Computed values

Crystal  Space group  System  Method  Remark  Result
GeLa5Rh2  Fmmm  -  optB86b-vdW  -  density of electronic states g(E) within roughly 0.4 eV on either side of the Fermi level 0.943 states/eV per atom
K2CuPbN6O12  Fmmm  neutral O vacancy, 44-atom cell, from the pure elements  DFT (PBEsol)  -  defect formation enthalpy ΔH_f 2.11 eV
Al3Co6Ni2Rh  Fmmm  neutral Al_Co defect (next to 4 Al, 4 Co and 4 Ni), 36-atom supercell  BEEF-vdW  -  density of electronic states g(E) within roughly 0.4 eV on either side of the Fermi level 1.066 states/eV per atom; spin polarization ratio near the Fermi energy -58.41 %; total magnetic moment per cell 27.02 μB; largest atomic spin magnetic moment 1.542 μB
Al4Ni5Zr  P4/mmm  (110) surface plane, 8.2 Å thick film  DFT (r2SCAN)  -  density of electronic states g(E) within roughly 0.2 eV on either side of the Fermi level 0.617 states/eV per atom
V4GeSiN2  P-6m2  -  DFT (r2SCAN)  -  cell parameter a 2.952 Å; length of lattice vector c 11.98 Å
Ag3Au13  Amm2  -  DFT (LDA)  doubtful  density of electronic states g(E) within roughly 0.4 eV on either side of the Fermi level 0.267 states/eV per atom
AgGa2Se4  I-4  -  DFT (r2SCAN)  -  density of electronic states g(E) within roughly 0.4 eV on either side of the Fermi level 0.632 states/eV per atom
CaTe3Y2  P-3m1  (11-20) surface plane, 4.4 Å thick film  hybrid DFT (HSE06)  doubtful: it includes the strain energy of another functional's geometry  specific surface energy 0.63 J/m²
CF2Y2  P-3m1  (11-20) surface plane, 9.1 Å thick film  HSE03+SOC  doubtful: it includes the strain energy of another functional's geometry  specific surface energy 1.58 J/m²
MgO6PoSr2  C2/m  neutral Po_Sr defect, 30-atom supercell  hybrid DFT (HSE06)  doubtful  theoretical max. energy gap near E_F 1.490 eV
Se3Ta2  P21/m  (110) surface plane, 5.9 Å thick film  r2SCAN+SOC  -  ionization potential (IP) 4.46 eV
Cd6HgTe7  R3m  neutral V_Cd defect (site 6 of 6), 42-site supercell, all Δμ = 0 relative to the elemental phases  hybrid DFT (HSE06)  doubtful: it includes the strain energy of another functional's geometry  defect formation enthalpy ΔH_f 3.38 eV